Ga2S3 (gallium sulfide) in R-3m
functional: rev-vdW-DF2
magnetic moment per atom: 0.00 μ_B/atom

Ru2TiSb (ruthenium titanium antimonide) in I4/mmm
functional: r2SCAN+rVV10
remark: the magnetic order is undecided
highest magnetic moment on any atom: 0.47 Bohr magnetons
saturation magnetic polarisation Js: 0.19 T
absolute value of the spin polarization at EF: 88 %
energy gain of the FM state over the most stable alternative spin configuration: 2 meV per magnetic atom

Zn2CrSe3 in Imm2
functional: DFT (r2SCAN)
density: 4.99 g/cm3
decomposition energy ΔEd (compound minus competing phases): 120 meV atom⁻¹
atomisation energy per atom: 3.03 eV atom⁻¹
N(EF): 0.44 per eV per atom

cubic Laves phase Co2Y(111) surface
functional: DFT (r2SCAN)
E_vac − EF: 2.60 eV